{"compound": "the reaction TiCpCl3* → Ti(cyclo[CCHCHCHCH])Cl3* + H* on Si-terminated C54-TiSi2(111) precovered with 3.3 (Cp) per nm²", "system": "1.82 nm² cell", "method": "rev-vdW-DF2", "remark": "this method missed its lab check on clean surfaces' barriers; a lower path may have been missed", "energy barrier for the surface reaction from the adsorbed initial state [eV]": 1.74, "apparent activation energy relative to the gas-phase reactant [eV]": 1.09}